Simulation summary

a-In-Ga-O (cation ratio In:Ga = 1:5), Ga atom (bonded to 4 O; to 5 O without the defect; 3.96 Å from the defect) at an O vacancy holding one H (charge -1; as H on metal; the missing O was bonded to 1 In and 2 Ga; nearest metals Ga at 1.3 Å, Ga at 2.0 Å, In at 2.2 Å, Ga at 3.5 Å and Ga at 3.6 Å) | HSE06 on r2SCAN geometries (remark: such values missed their lab check; a learned potential made the glass; metals trap two of the electrons, and in HSE06 such forms are almost never as stable as charge +1; the sign means little, as η is near 1) | quadrupole coupling C_Q of ⁷¹Ga -18.5 MHz
GaN(10-10) with coadsorbed OH (one on each surface Ga) and H (one on each surface N), etch step *Ga + *NH2 + HBr(g) → *Ga-Br + NH3(g) (HBr turning NH2 into NH3; once the site has reacted with 1 HBr), 0.99 nm² surface cell | r2SCAN+rVV10 | highest occupied level of the slab (before the step, relative to vacuum) -6.89 eV | lowest unoccupied level of the slab (before the step, relative to vacuum) -4.01 eV
cation-codoped polar orthorhombic Hf$_{0.5}$Zr$_{0.5}$O$_{2}$ containing Sc (12.5% of cation sites) and W (6.25% of cation sites), stress-free, one SQS (Hf$_{13}$Zr$_{13}$Sc$_{4}$W$_{2}$O$_{64}$), homogeneous switching, polar layers become spacers and spacers become polar | DFT-r2SCAN (remark: not checked against measurements; another path to the same state is lower) | switching barrier 33.8 meV per formula unit
H-terminated 4H-SiC(0001) (one H per surface Si atom), etch step (*C)Si(OH)3 + H2O(g) + H2O(g) → *CH + H2O(g) + Si(OH)4(g) (H2O breaking the last Si-C back bond, with a second H2O as the proton's relay; once the site has reacted with 2 H2O), 0.98 nm² surface cell | rev-vdW-DF2//r2SCAN+rVV10 (remark: r2SCAN+rVV10 missed its lab check on barriers; may include the relief of strain in an etched pit; on the hexagonally stacked one of this polytype's two terraces; other bonds change too) | reverse barrier (from the adsorbed products) 4.51 eV
unpassivated tetragonal W$_{2}$N(001) slab with the β-Mo$_{2}$N structure, ordered monolayer of the thiol C12H26S (R-SH → RS* + ½ H2, R = dodecyl), coverage 5.46 molecules nm⁻², 1 per surface cell | rev-vdW-DF2 | number of gauche bonds in the tails 0 per cell | mean number of bonds to the surface 2 per molecule | mean bond length from the molecule's S to the surface's W 2.54 Å
gaseous PMe2(NiPr2), name: (diisopropylamino)dimethylphosphine | G0W0@ωB97X-D3(BJ)//ωB97X-D3(BJ) | binding energy of occupied level 7 (counted from the highest, with levels of like energy grouped) 12.8 eV | binding energy of occupied level 8 (counted from the highest, with levels of like energy grouped) 13.6 eV | binding energy of occupied level 9 (counted from the highest, with levels of like energy grouped) 14.1 eV | binding energy of occupied level 10 (counted from the highest, with levels of like energy grouped) 14.3 eV | binding energy of occupied level 11 (counted from the highest, with levels of like energy grouped) 14.6 eV | binding energy of occupied level 12 (counted from the highest, with levels of like energy grouped) 14.9 eV
β-Si3N4(0001) with 6.0 NH2 and 6.0 NH per nm², band of the symmetric C-H stretch of CH3 bonded to C (one mode per cell) at the reacting site after the step N-Hf(NH2)(NEtMe)2* + NH3 → N-Hf(NH2)2(NEtMe)* + HNEtMe (earlier: Hf(NEtMe)4 binds at N-H and loses NEtMe as HNEtMe, then NH3 replaces the grafted group's NEtMe with NH2, releasing HNEtMe), 1.5 nm² cell | DFT-PBEsol (remark: such values missed their lab check in r2SCAN+rVV10; the product may have lower forms) | harmonic wavenumber 2938 cm-1
amorphous In-Ga-Zn oxide (In:Ga:Zn = 4:1:1), In atom (bonded to 6 O; 3.60 Å from the defect) at an O vacancy (charge +2; the missing O was bonded to 4 In; nearest metals In at 2.2 Å, In at 2.5 Å, In at 2.5 Å, In at 2.6 Å and In at 3.1 Å) | HSE06 on r2SCAN geometries (remark: such values missed their lab check, which had only other elements; a learned potential made the glass; the sign means little, as η is near 1) | quadrupole coupling C_Q of ¹¹⁵In -148 MHz
single W adatom on a coherently strained Cu bilayer on a substrate of Rh(111) | transition-state theory on RPBE (remark: not checked against measurements; the adatom is metastable, as it's lower once it enters or rearranges the surface; it's partly embedded in the top layer; functionals disagree on its spin; the added element's arrangement is assumed; the prefactor is assumed, and may be tenfold off; only a scale, as the barrier is under 3 kT) | rate per path of hopping in the easiest direction (25 °C) 7.9e+11 s⁻¹ | rate per path of hopping in the easiest direction (100 °C) 1.5e+12 s⁻¹ | rate per path of hopping in the easiest direction (250 °C) 3.4e+12 s⁻¹ | rate per path of hopping in the easiest direction (400 °C) 5.6e+12 s⁻¹
amorphous HfO$_{2}$/amorphous InGaZn$_{4}$O$_{7}$ heterostructure, In on Hf's site (charge -1; 0.6 Å into the amorphous HfO2 from the interface; nearest its centre are In at 0.0 Å, O at 2.0 Å and O at 2.0 Å) in a stack | PBEsol on HSE06 geometries (remark: atoms' shifts narrowly missed their lab check; one small model of the interface) | initial-state O 1s binding-energy shift caused by the defect (one atom 2.0 Å from the defect's centre, the lower in value of 2 sorts there) -0.26 eV | initial-state O 1s binding-energy shift caused by the defect (one atom 2.0 Å from the defect's centre, the higher in value of 2 sorts there) -0.15 eV | initial-state O 1s binding-energy shift caused by the defect (one atom 2.1 Å from the defect's centre, the lower in value of 2 sorts there) -0.37 eV | initial-state O 1s binding-energy shift caused by the defect (one atom 2.1 Å from the defect's centre, the higher in value of 2 sorts there) -0.30 eV | initial-state O 1s binding-energy shift caused by the defect (one atom 2.3 Å from the defect's centre) -0.28 eV | initial-state Zn 2p binding-energy shift caused by the defect (one atom 3.1 Å from the defect's centre, the lower in value of 2 sorts there) -0.32 eV
gas-phase dissociation SbMe2(OSiMe3)⁺ → SbMe(OSiMe3) + CH3⁺ | ωB97M-V//ωB97X-D3(BJ) (remark: not checked against measurements) | dissociation energy at 0 K 4.27 eV
aqueous cleavage of the Si-C bond of Si(OH)2F-CH2SiH3 (a cluster model of SiC or SiCO) by F⁻ with NH4⁺, microsolvated by 3 additional H2O, c(preassociated etchant) = 1 mol/L, associative path | ωB97M-V/C-PCM//B3LYP-D4 (remark: this method missed its lab check; the change with temperature is unreliable) | log10 of the Eyring rate per bond in s⁻¹ (80 °C, 1 mol/L of preassociated etchant) -10.1
α-Al2O3 (R-3c), Mo on Al's site, net spin 3 μB at charge 0 and 2 μB at charge -1 | DD-r2SCAN | transition level above valence band (0/-1) 7.86 eV | transition level below conduction band (0/-1) 2.29 eV
periodic anatase TiO$_{2}$/HfO$_{2}$ (100) heterostructure, 2 and 2 cation planes in turn, stress-free, space group Pmna, the ideal anatase cell's axes, single domain at 0 K and fixed strain | r2SCAN+rVV10 with PBEsol's Born charges and ε∞ (remark: this method missed its lab check; functionals give different space groups) | permittivity between fields of ±1 MV/cm (normal to the layers) 24.0 | polarization induced by 1 MV/cm (normal to the layers) 2.04 μC/cm² | energy density stored at 1 MV/cm (normal to the layers) 1.02 J/cm³
amorphous HfO$_{2}$/amorphous Al$_{2}$O$_{3}$ heterostructure, O atom (bonded to 3 Al at 1.84 to 1.92 Å and 1 Hf at 2.53 Å; 1.3 Å into the amorphous Al2O3 from the interface) in a stack | HSE06 ΔSCF (remark: atoms' shifts narrowly missed their lab check; one small model of the interface) | core-level O 1s binding-energy shift (relative to the mean line inside the amorphous Al2O3) 0.05 eV
dissociation of adsorbed HCOOH into adsorbed HCOO and H on C$_{6}$H$_{6}$-precovered Mo(110) (1.7 C$_{6}$H$_{6}$ per nm²), surface cell area 1.75 nm² | harmonic transition-state theory on rev-vdW-DF2 (remark: this method missed its lab check on clean surfaces' barriers; any barrier to entering the layer is left out) | log10 of the reaction probability per collision from the gas (300 °C, if the layer doesn't block it) 0.0